1. gas-phase oxidative addition Ir(acac)(CO) + N2H4 → Ir(acac)(NH2)2(CO), acac: acetylacetonate: ωB97X-D3(BJ) reaction entropy at 298 K and 1 bar -171.7 J/(mol K), zero-point contribution to the reaction enthalpy 0.8 kJ/mol
2. ZnCl2 + Si2H6 → Zn(SiH3)Cl + SiH3Cl (silylation, gas phase): ωB97X-D3(BJ) reaction entropy at 298 K and 1 bar 12.0 J/(mol K), zero-point contribution to the reaction enthalpy 1.6 kJ/mol
3. gas-phase protolysis Ir(acac)(cod) + CH3OH → Ir(CH3O)(cod) + Hacac, Hacac: acetylacetone (enol), acac: acetylacetonate, cod: 1,5-cyclooctadiene: ωB97X-D3(BJ) reaction entropy at 298 K and 1 bar 34.8 J/(mol K), zero-point contribution to the reaction enthalpy -1.5 kJ/mol
4. gas-phase reaction C6H5NH2 + Si(OH)(OSiH3)3 → H2O + Si(OSiH3)3(NHC6H5), second reactant: a molecular model of a lone silanol; surface modeled: silica: ωB97X-D3(BJ) reaction entropy at 298 K and 1 bar -48.0 J/(mol K), zero-point contribution to the reaction enthalpy -4.8 kJ/mol
5. oxidative addition Co(CO)3(g) + H2O(g) → CoH(OH)(CO)3(g): ωB97X-D3(BJ) reaction entropy at 298 K and 1 bar -131.3 J/(mol K), zero-point contribution to the reaction enthalpy 2.1 kJ/mol
6. the gas-phase addition RuO4 + SiH4 → RuH(O)3(SiH3O): ωB97X-D3(BJ) (remark: a species has a lower, rearranged form) reaction entropy at 298 K and 1 bar -109.8 J/(mol K), zero-point contribution to the reaction enthalpy 7.5 kJ/mol
7. gas-phase abstraction Ir(MeCp)(chd) + O → Ir(cyclo[C(CH2)CHCHCHCH])(chd) + OH, chd: 1,3-cyclohexadiene: ωB97X-D3(BJ) reaction entropy at 298 K and 1 bar 23.9 J/(mol K), zero-point contribution to the reaction enthalpy -14.1 kJ/mol
8. gas-phase reaction MoO2Br2 + cyclo[NHSiH2NHSiH2] → MoO2(cyclo[NSiH2NHSiH2])Br + HBr, second reactant: a molecular model of a silazane ring of two Si; surface modeled: silicon nitride: ωB97X-D3(BJ) (remark: a structure keeps a stray imaginary mode) reaction entropy at 298 K and 1 bar -19.0 J/(mol K), zero-point contribution to the reaction enthalpy -10.4 kJ/mol